[r²SCAN+rVV10] 1,3-dimethylimidazol-2-ylidene adsorbed on amorphous Si2N2O with 1.7 NH2, 3.4 OH and 3.4 NH per nm², 0.85 intact molecules per nm² (remark: one small patch, and a learned potential made the glass; the surface is metastable, as it has a lower form): shortest interfacial C-H bond, adsorbate C to substrate H = 1.64 Å, largest change in C-N bond length on adsorption = -0.010 Å